First-principles data

Within r2SCAN+rVV10, ZrSiS(001) [P4/nmm]/Nb3Se4(11-20) [P63/m] is found to have a work of separation of 0.52 J m-2, a shortest film–substrate distance of 2.60 Å and a CPD of 0.06 eV.